Simulation summary

Calculations on an interstitial Mo atom in organosilicate glass (SiCOH) with CH3:Si = 1:1 (charge state +1, averaged over cells) with r2SCAN (remark: not checked against measurements; the glass is a bond-switching model; a saddle is unconfirmed) yield an E_m (10 Å, from lowest-energy site) of 1.42 eV. Calculations on an extra Li atom in amorphous TiO2 (charge +1, mean over cells) with DD-PBE0 on r2SCAN geometries (remark: not checked against measurements; a learned potential made the glass) yield an E_m (10 Å, from lowest-energy site) of 1.30 eV.